Simulation summary

Task: estimate the r2SCAN result for Pb3MgGeTe5 (R3m) (at the lattice parameters of Pb3MgSnTe5).
Answer: mean nearest-neighbour distance 3.116 Å and avg. NN distance at the Ge site (6 neighbors) 3.079 Å

Q: What does r2SCAN give for LaRu2Si2B (P4/mmm) (at the lattice parameters of LaRu2Al2B)?
A: The mean nearest-neighbour distance is 2.389 Å and the avg. NN distance at the Si site (6 neighbors) is 2.671 Å.

Task: estimate the HSE06 result for Mg2Zn3CdS2Se4 (P1) (under biaxial strain of -4.5% in the (100) plane, other dimensions fixed).
Answer: mean nearest-neighbour distance 2.355 Å, minimum first-shell distance around Mg 2.361 Å and longest Mg–X distance (X = first-shell neighbor) 2.510 Å

Q: What does r2SCAN give for rock-salt SrO (Fm-3m) (ε = -2.4% along [111], all other strain components zero)?
A: The mean nearest-neighbour distance is 2.559 Å, the minimum first-shell distance around O is 2.559 Å and the longest O–X distance (X = first-shell neighbor) is 2.559 Å.

Task: estimate the r2SCAN result for BaCuAs2 (Cmcm) (at the lattice parameters of BaPdAs2).
Answer: mean nearest-neighbour distance 2.782 Å and avg. NN distance at the Cu site (5 neighbors) 2.581 Å

Task: estimate the PBEsol result for WIr2Ga (P4/mmm) (on the lattice of TaIr2Ga).
Answer: mean nearest-neighbour distance 2.669 Å and avg. NN distance at the W site (12 neighbors) 2.793 Å

Q: What does r2SCAN give for YGaN2 (R3m) (at the lattice parameters of ScGaN2)?
A: The mean nearest-neighbour distance is 1.969 Å and the avg. NN distance at the Y site (4 neighbors) is 2.125 Å.

Task: estimate the HSE06 result for In5Al2As4P3 (R3m) (shear strain of +6.75% between the [1-100] and [0001] directions).
Answer: mean nearest-neighbour distance 2.505 Å, minimum first-shell distance around P 2.363 Å and longest P–X distance (X = first-shell neighbor) 2.571 Å

Task: estimate the r2SCAN result for Cu2CdGeSeTe3 (Cm) (+1.5% biaxial strain in the (001) plane, other dimensions held).
Answer: mean nearest-neighbour distance 2.541 Å, minimum first-shell distance around Te 2.589 Å and longest Te–X distance (X = first-shell neighbor) 2.885 Å

Q: What does r2SCAN give for AgF2H (P63/mmc) (+4.5% shear strain between [1-100] and [0001])?
A: The mean nearest-neighbour distance is 1.465 Å, the minimum first-shell distance around H is 1.135 Å and the longest H–X distance (X = first-shell neighbor) is 1.135 Å.

Q: What does PBEsol give for ordered Pb2ZnSe1.5Te1.5 (Cm) (at the lattice parameters of Pb4Cd2Se3Te3)?
A: The mean nearest-neighbour distance is 2.763 Å and the avg. NN distance at the Zn site (6 neighbors) is 2.956 Å.

Q: What does PBEsol give for Zr4ZnC2Sb (P-6m2) (at the lattice parameters of Zr4SnC2Sb)?
A: The mean nearest-neighbour distance is 2.488 Å and the avg. NN distance at the Zn site (12 neighbors) is 3.193 Å.